Mn₆Fe₇ (No. 166); r2SCAN+DMFT at 600 K with a fixed double counting; resistivity's change with a tenth of the assumed scattering rate: 4 %; paramagnet's power factor at 600 K by DMFT: 0.4 μW/(cm K²); paramagnet's electronic thermal conductivity at 600 K by DMFT: 12.6 W/(m K)
La4O4(O2)3 (C2/m); r2SCAN+rVV10 (remark: the magnetic order is undecided); net magnetic moment: 0.0 μB per atom
KCuCdTe₂ (No. 62); hybrid DFT (HSE06); formation energy: -0.6 eV per atom
Ga₂As₂Te₅ (No. 164); hybrid DFT (HSE06); computed band gap: 0.7 eV